* hydroxylated monoclinic HfO2(-111), with 2.3 terminal OH and 2.3 bridging OH per nm², surface Hf atom (bonded to 6 O, and to Cl of the adsorbate; 1.6 Å below the adsorbate-free surface's top heavy atom) beside intact adsorbed HfCp2Cl2, coverage 0.76 per nm²: HSE06 ΔSCF on r2SCAN+rVV10 geometries (remark: its lab check passed, but had no case like this; less sure for a transition metal in a compound) core-level Hf 4f7/2 binding-energy shift (relative to the substrate's own line) 0.17 eV